Li2Si (R-3m), neutral Si-on-Li antisite (13-fold site), 24-atom cell by revPBE -> density of states within about 0.4 eV of the Fermi level 0.235 states/eV per atom
D024 HfPd3 by RPBE -> density of states within about 0.4 eV of the Fermi level 0.153 states/eV per atom
CdAg3 (Pm-3m) by DFT (PBEsol) (remark: doubtful) -> density of states within about 0.4 eV of the Fermi level 0.256 states/eV per atom, energy of mixing from Cd and Ag in the Fm-3m structure -59.43 meV/atom
ordered Hf0.25Ti0.75N (Pm-3m), O_i[0] center, 32-site supercell by LAK -> density of states within about 0.4 eV of the Fermi level 0.398 states/eV per atom
α-SnO (P4/nmm), Li substituting for Sn, 1 in 16 by PBE+D3(BJ) -> density of states within about 0.4 eV of the Fermi level 0.093 states/eV per atom
Sr2RuNbO6 (I4/m) by DFT (PBE) -> density of states within about 0.4 eV of the Fermi level 0.300 states/eV per atom, spin polarisation near the Fermi level -61.45 %, largest spin moment on one atom 0.767 μB
rock-salt AlAs (Fm-3m), neutral Al vacancy, 54-atom cell by r2SCAN meta-GGA -> density of states within about 0.4 eV of the Fermi level 0.370 states/eV per atom
TaMo3S8 (P-6m2), N substituting for S (site 4 of 4), 12.5% N by r2SCAN+D3(BJ) -> density of states within about 0.4 eV of the Fermi level 0.063 states/eV per atom
LuTiSi (P4/nmm), V_Ti[0] center, 24-site supercell by r2SCAN meta-GGA -> density of states within about 0.4 eV of the Fermi level 0.932 states/eV per atom
ordered Si0.5Sn0.5 (R3m), V_Sn[0] center (next to 1 Si and 3 Sn), 32-site supercell by SCAN -> density of states within about 0.4 eV of the Fermi level 0.240 states/eV per atom
AlBSb2 (R3m), B_Al[0] center, 28-site supercell by DFT (PBE) -> density of states within about 0.4 eV of the Fermi level 0.053 states/eV per atom
Cu5Al3 (C2/m) by DFT (PBEsol) -> density of states within about 0.4 eV of the Fermi level 0.294 states/eV per atom